First-principles data

1. mikasaite (iron(III) sulfate), at a temperature of 300 K: r2SCAN+U median phonon mean free path for heat conduction 7.7 nm, median τ of heat-carrying phonons 3.1 ps
2. Ruddlesden-Popper strontium orthotitanate in I4/mmm, #139, Ti on the Sr site: r2SCAN with HSE06 band edges (remark: further charges may be stable) (2+/+) thermodynamic transition level below the conduction band edge 0.02 eV
3. tetragonal VFe3Pt12 in P4/mmm, #123: r2SCAN + SOC magnetocrystalline anisotropy energy per unit volume 0.80 MJ/m³, magnetic anisotropy ΔE 0.29 meV per magnetic atom, anisotropy field 6.8 T, magnetic hardness parameter κ 3.38, theoretical maximum energy product 18 kJ/m³
4. Li2PtAl2 in R-3m: r2SCAN Pt-site V_zz 10.5 ×10²¹ V/m², Pt-site field-gradient asymmetry parameter 0.00